First-principles data

Task: estimate the HSE result for Pb3Sn3SeS5 (space group Cm) (-1.5% biaxial strain in the (100) plane) (remark: without LO-TO splitting).
Answer: ω_max(Γ) 240 cm^-1

Q: What does PET-MAD-S 1.6 (machine-learned potential) give for PbGe3 (space group Cmcm) (remark: without LO-TO splitting)?
A: The ω_max(Γ) is 255 cm^-1.